compound & case & theory & remark & mean adsorption energy per N atom (N taken from gaseous NH3 minus 3/2 H2, negative if exothermic) [eV] \\
\hline
Cu(100) covered with a layer of atomic N & 10.2 N atoms per nm² & rev-vdW-DF2 & this method missed its lab check on pure metals; metastable, as a structure with two adatoms bonded lies lower & 1.94 \\
a layer of atomic N on the Si-terminated IrSi(011) surface & axes b < a < c, 5.1 N atoms/nm² & r²SCAN+rVV10 on rescaled rev-vdW-DF2 geometries & the same calculation in rev-vdW-DF2 missed its lab check on pure metals; the layer reconstructs the surface, and other reconstructions may be lower; metastable, as a structure with two adatoms bonded lies lower & 1.70 \\